Computed values

HSE06 on r²SCAN+rVV10 geometries predicts that an antipolar o-HfO₂ (100) film (Pbca, freestanding, 6 cation layers thick) (hkl in the 10.0 × 5.2 × 5.0 Å cell setting, 1 NH₃/26 Å² adsorbed on each face) (remark: not checked against measurements; the bare film is only metastable; sensitive to the arrangement of H) has an ionization energy shift with respect to the bare film (referenced to the bulk band edge, average of both faces) of -2.18 eV.
r²SCAN+rVV10 gives a free-standing (101) slab of polar orthorhombic (Pca21) ZrO₂ with 8 cation layers (polar axis ∥ c, double-sided H₂O adsorption at 4 per 37 Å² per face) (remark: not checked against measurements; the bare film is only metastable; it may have no barrier to the lower form; some molecules are loosely bound and turn easily; sensitive to the arrangement of H; only metastable) an ionization energy shift with respect to the bare film (referenced to the bulk band edge, average of both faces) of -0.72 eV.